Relaxed structures from a DFT study of Be on Au's site at the intrinsic stacking fault on (111) in Au (Fm-3m)

They can include metastable forms, forms that only their symmetry keeps from distorting, and reference structures, such as a clean host or a free molecule. Many lattices were held, and may come from another functional. Learned potentials proposed many of the starting structures, and made any amorphous part.

A periodic cell with the fault and a point defect at one site (131 Au and 1 Be atoms), relaxed in r2SCAN:
132
Lattice="8.7537 -5.054 0 0 10.108 0 0 0 26.2549" pbc="T T T"
Au 4.407 -0.853 2.358
Au 7.313 -0.854 2.37
Au 0.01 1.666 2.388
Au 2.935 1.672 2.367
Au 5.861 1.68 2.367
Au 1.474 4.19 2.367
Au 4.394 4.2 2.37
Au 7.315 4.21 2.388
Au 0.018 6.728 2.367
Au 2.941 6.716 2.358
Au 5.867 6.719 2.398
Au 1.481 9.252 2.357
Au 4.403 0.831 4.745
Au 1.481 5.877 4.745
Au 2.972 8.39 4.715
Au 5.872 -1.707 4.763
Au 1.468 0.815 4.765
Au 7.317 0.851 4.764
Au 2.92 3.344 4.764
Au 0.007 3.364 4.756
Au 5.842 3.364 4.756
Au 4.413 5.873 4.763
Au 0.027 8.426 4.765
Au 7.373 5.85 4.888
Be 0.531 9.8 6.718
Au 2.913 -0.009 7.115
Au 5.853 0.037 7.127
Au 8.751 -0.009 7.129
Au 1.374 2.391 7.138
Au 4.382 2.531 7.129
Au 7.369 2.666 7.138
Au 2.893 5.019 7.127
Au 1.463 7.587 7.115
Au 4.382 7.577 7.131
Au 7.29 -2.549 7.156
Au 5.851 5.067 7.156
Au 1.358 9.322 9.379
Au 8.711 -3.372 9.498
Au 4.349 -0.828 9.498
Au 7.28 -0.831 9.508
Au 2.902 1.695 9.508
Au 5.833 1.703 9.488
Au 8.736 1.691 9.508
Au 1.441 4.202 9.488
Au 4.358 4.216 9.508
Au 7.274 4.248 9.498
Au 2.89 6.754 9.498
Au 5.807 6.754 9.523
Au 5.811 -1.67 11.9
Au 8.735 -1.667 11.905
Au 1.436 0.842 11.873
Au 4.356 0.85 11.891
Au 7.272 0.857 11.897
Au 2.892 3.379 11.897
Au 5.81 3.375 11.905
Au 8.741 3.387 11.873
Au 1.44 5.908 11.891
Au 4.351 5.908 11.9
Au 7.275 5.906 11.905
Au 2.886 8.44 11.865
Au 8.741 -3.362 14.302
Au 4.356 -0.835 14.299
Au 7.277 -0.835 14.306
Au 2.9 1.691 14.297
Au 5.82 1.69 14.305
Au 8.738 1.695 14.297
Au 1.445 4.22 14.305
Au 4.36 4.221 14.306
Au 7.281 4.217 14.302
Au 5.82 6.746 14.306
Au 2.9 6.75 14.299
Au 1.444 9.273 14.293
Au 5.824 -1.679 16.699
Au 8.742 -1.68 16.698
Au 1.448 0.846 16.695
Au 4.365 0.847 16.696
Au 7.285 0.848 16.698
Au 2.907 3.373 16.698
Au 5.825 3.375 16.698
Au 8.744 3.374 16.695
Au 1.447 5.902 16.696
Au 4.365 5.902 16.699
Au 7.285 5.901 16.698
Au 2.906 8.429 16.694
Au 7.289 -2.524 19.084
Au 2.912 0.001 19.081
Au 5.829 0.003 19.082
Au 8.748 0.003 19.083
Au 1.452 2.529 19.082
Au 4.37 2.529 19.083
Au 7.288 2.53 19.082
Au 2.911 5.056 19.082
Au 5.829 5.056 19.084
Au 8.747 5.056 19.08
Au 1.453 7.583 19.081
Au 4.37 7.583 19.082
Au 4.379 -0.843 21.467
Au 7.294 -0.844 21.469
Au 0 1.681 21.468
Au 2.918 1.682 21.466
Au 5.837 1.685 21.468
Au 1.458 4.208 21.468
Au 4.377 4.21 21.469
Au 7.296 4.212 21.468
Au 0.001 6.738 21.466
Au 2.918 6.735 21.467
Au 5.836 6.737 21.468
Au 1.459 9.264 21.466
Au 2.926 8.417 23.848
Au 5.844 -1.691 23.856
Au 1.466 0.836 23.853
Au 4.385 0.838 23.851
Au 7.303 0.839 23.851
Au 0.005 3.361 23.853
Au 2.924 3.361 23.851
Au 5.844 3.367 23.853
Au 1.466 5.89 23.851
Au 4.385 5.89 23.856
Au 7.301 5.891 23.857
Au 0.008 8.418 23.853
Au 7.305 -2.539 26.249
Au 2.934 -0.009 26.233
Au 5.853 -0.006 26.235
Au 1.47 2.515 26.239
Au 4.393 2.52 26.235
Au 7.31 2.522 26.239
Au 0.013 5.041 26.235
Au 2.931 5.04 26.235
Au 5.85 5.048 26.249
Au 1.473 7.569 26.233
Au 4.392 7.571 26.239
Au 0.011 10.1 26.242

A periodic cell with the fault and a point defect at one site (131 Au and 1 Be atoms), relaxed in r2SCAN:
132
Lattice="8.7537 -5.054 0 0 10.108 0 0 0 26.2549" pbc="T T T"
Au 2.918 0.117 0.126
Au 0.155 1.684 2.348
Au 5.681 1.684 2.348
Au 1.48 4.198 2.336
Au 4.355 4.198 2.336
Au 5.878 -3.374 2.36
Au 4.374 -0.855 2.375
Au 7.305 -0.85 2.358
Au 8.711 1.68 2.36
Au 7.285 4.204 2.358
Au 2.918 6.725 2.358
Au 1.461 9.253 2.375
Be 2.918 1.051 2.756
Au 2.918 3.291 4.617
Au 5.84 -1.715 4.744
Au 8.753 -1.693 4.734
Au 1.48 0.826 4.716
Au 4.356 0.826 4.716
Au 7.272 0.826 4.725
Au 8.749 3.339 4.744
Au 5.837 3.361 4.734
Au 1.456 5.855 4.728
Au 4.379 5.855 4.728
Au 7.317 5.88 4.725
Au 2.918 8.359 4.775
Au 7.303 -2.551 7.122
Au 2.918 -0.023 7.129
Au 5.832 -0.019 7.119
Au 8.752 -0.021 7.121
Au 1.468 2.509 7.103
Au 4.368 2.509 7.103
Au 7.287 2.503 7.122
Au 2.918 5.019 7.095
Au 5.837 5.033 7.121
Au 1.452 7.551 7.132
Au 4.384 7.551 7.132
Au 0.004 10.089 7.119
Au 4.378 -0.859 9.509
Au 7.297 -0.859 9.507
Au 0.003 1.67 9.504
Au 2.918 1.673 9.502
Au 5.833 1.67 9.504
Au 8.75 1.667 9.509
Au 1.462 4.197 9.497
Au 4.374 4.197 9.497
Au 7.293 4.195 9.507
Au 2.918 6.721 9.506
Au 5.84 6.721 9.509
Au 1.458 9.249 9.509
Au 5.836 -1.692 11.9
Au 1.459 0.835 11.899
Au 4.377 0.835 11.899
Au 7.293 0.835 11.902
Au 0.002 3.362 11.901
Au 2.918 3.362 11.896
Au 5.833 3.362 11.901
Au 1.459 5.887 11.898
Au 4.377 5.887 11.898
Au 7.296 5.889 11.902
Au 0 8.416 11.9
Au 2.918 8.416 11.905
Au 4.379 -0.844 14.31
Au 7.297 -0.847 14.309
Au 0.001 1.681 14.31
Au 2.918 1.683 14.304
Au 5.835 1.681 14.31
Au 1.461 4.211 14.309
Au 4.375 4.211 14.309
Au 7.293 4.207 14.309
Au 0 6.736 14.308
Au 2.918 6.737 14.308
Au 5.836 6.736 14.308
Au 1.457 9.264 14.31
Au 7.295 -4.208 16.704
Au 2.918 -1.681 16.703
Au 5.836 -1.682 16.705
Au 1.462 0.845 16.706
Au 4.374 0.845 16.706
Au 7.294 0.846 16.704
Au 0.001 3.371 16.702
Au 2.918 3.369 16.705
Au 5.835 3.371 16.702
Au 1.459 5.9 16.704
Au 4.377 5.9 16.704
Au 0 8.426 16.705
Au 4.377 -2.516 19.089
Au 7.298 -2.519 19.088
Au 0.002 0.008 19.088
Au 2.918 0.007 19.096
Au 5.834 0.008 19.088
Au 1.46 2.535 19.093
Au 4.376 2.535 19.093
Au 7.292 2.535 19.088
Au 0.001 5.062 19.085
Au 2.918 5.064 19.086
Au 5.835 5.062 19.085
Au 1.459 7.592 19.089
Au 5.837 -3.355 21.468
Au 1.461 -0.829 21.485
Au 4.375 -0.829 21.485
Au 7.291 -0.828 21.467
Au 0.004 1.695 21.478
Au 2.918 1.697 21.479
Au 5.831 1.695 21.478
Au 8.752 1.699 21.468
Au 1.459 4.228 21.471
Au 4.377 4.228 21.471
Au 7.298 4.226 21.467
Au 2.918 6.758 21.473
Au 8.75 -1.668 23.847
Au 2.918 3.388 23.848
Au 5.84 3.386 23.847
Au 1.459 5.922 23.85
Au 4.377 5.922 23.85
Au 7.297 -4.193 23.851
Au 5.836 -1.669 23.86
Au 2.918 -1.648 23.891
Au 1.471 0.856 23.882
Au 4.364 0.856 23.882
Au 7.293 0.861 23.851
Au -0.001 8.439 23.86
Au 8.75 -5.041 26.231
Au 4.375 -2.501 26.243
Au 5.84 0.013 26.231
Au 8.751 0.011 26.231
Au 1.48 2.559 26.245
Au 4.356 2.559 26.245
Au 2.918 5.081 26.219
Au 5.839 5.065 26.231
Au 1.46 7.607 26.243
Au 7.308 -2.522 26.252
Au 7.282 2.532 26.252

A periodic cell with the fault and a point defect at one site (131 Au and 1 Be atoms), relaxed in r2SCAN:
132
Lattice="8.7537 -5.054 0 0 10.108 0 0 0 26.2549" pbc="T T T"
Be 0.043 9.458 0.337
Au 0.003 1.63 2.247
Au 4.349 -0.853 2.338
Au 7.288 -0.873 2.345
Au 2.919 1.681 2.349
Au 1.465 4.18 2.346
Au 4.408 4.198 2.341
Au 7.332 4.214 2.306
Au 5.837 6.737 2.348
Au 1.437 9.254 2.332
Au 5.833 1.662 2.359
Au 0 6.681 2.393
Au 2.928 6.709 2.365
Au 5.834 -1.699 4.735
Au 1.454 0.833 4.719
Au 4.371 0.827 4.735
Au 7.289 0.82 4.748
Au 0.001 3.344 4.714
Au 2.924 3.357 4.734
Au 5.848 3.36 4.725
Au 4.388 5.879 4.737
Au 7.307 5.884 4.713
Au 0.001 8.409 4.74
Au 2.915 8.412 4.734
Au 1.468 5.875 4.75
Au 7.299 -2.536 7.11
Au 2.917 -0.008 7.119
Au 5.834 -0.012 7.124
Au 1.459 2.52 7.111
Au 4.379 2.517 7.119
Au 7.295 2.518 7.122
Au 0.001 5.043 7.122
Au 2.924 5.043 7.125
Au 5.841 5.045 7.116
Au 1.461 7.572 7.125
Au 4.38 7.57 7.122
Au 0.002 10.103 7.116
Au 4.376 -0.845 9.507
Au 7.296 -0.847 9.504
Au 0.001 1.683 9.501
Au 2.918 1.683 9.505
Au 5.837 1.682 9.506
Au 1.46 4.207 9.504
Au 4.381 4.209 9.506
Au 7.297 4.209 9.503
Au 0.001 6.735 9.509
Au 2.919 6.736 9.507
Au 5.839 6.736 9.505
Au 1.459 9.263 9.504
Au 7.297 -4.21 11.901
Au 2.917 -1.682 11.904
Au 5.837 -1.682 11.901
Au 1.459 0.844 11.9
Au 4.377 0.846 11.9
Au 7.295 0.844 11.902
Au 0.001 3.371 11.903
Au 2.919 3.372 11.901
Au 5.838 3.371 11.903
Au 1.461 5.898 11.902
Au 4.379 5.899 11.901
Au 0.001 8.426 11.901
Au 5.837 -3.363 14.309
Au 1.457 -0.837 14.313
Au 4.377 -0.835 14.311
Au 7.295 -0.835 14.311
Au 0 1.689 14.312
Au 2.917 1.69 14.309
Au 5.836 1.691 14.311
Au 1.459 4.219 14.311
Au 4.377 4.219 14.311
Au 7.296 4.217 14.314
Au 0 6.746 14.311
Au 2.918 6.745 14.311
Au 7.296 -4.197 16.71
Au 2.916 -1.671 16.706
Au 5.837 -1.671 16.704
Au 1.458 0.856 16.71
Au 4.374 0.856 16.706
Au 7.295 0.859 16.709
Au 0 3.385 16.705
Au 2.918 3.383 16.704
Au 5.838 3.383 16.707
Au 1.459 5.913 16.709
Au 4.38 5.91 16.706
Au 0 8.436 16.715
Au 8.753 -5.035 19.098
Au 4.372 -2.506 19.086
Au 7.294 -2.502 19.09
Au 2.912 0.017 19.096
Au 5.834 0.022 19.088
Au 8.753 0.028 19.094
Au 4.381 2.548 19.087
Au 7.297 2.548 19.106
Au 1.459 2.551 19.089
Au 2.919 5.076 19.087
Au 5.841 5.072 19.097
Au 1.455 7.602 19.104
Au 5.83 -3.343 21.465
Au 8.75 -3.341 21.465
Au 1.442 -0.822 21.503
Au 4.372 -0.814 21.47
Au 7.292 -0.806 21.47
Au 2.92 1.709 21.464
Au 5.834 1.709 21.482
Au 8.751 1.734 21.516
Au 1.457 4.246 21.468
Au 4.379 4.239 21.47
Au 7.307 4.233 21.506
Au 2.916 6.762 21.478
Au 2.918 -1.667 23.848
Au 5.829 -1.664 23.85
Au 8.747 -1.648 23.837
Au 2.918 3.387 23.847
Au 7.309 -4.169 23.864
Au 1.434 0.889 23.856
Au 4.358 0.852 23.872
Au 7.294 0.881 23.865
Au 5.83 3.388 23.852
Au 1.453 5.927 23.859
Au 4.385 5.908 23.867
Au 0.002 8.561 24.027
Au 4.387 -2.528 26.229
Au 7.312 -2.537 26.21
Au 2.73 -0.002 26.215
Au 5.783 0.003 26.232
Au 8.747 -0.013 26.232
Au 1.43 2.521 26.209
Au 4.359 2.516 26.229
Au 2.963 5.045 26.233
Au 5.972 5.06 26.214
Au 7.294 2.519 26.25
Au 1.469 7.541 26.252
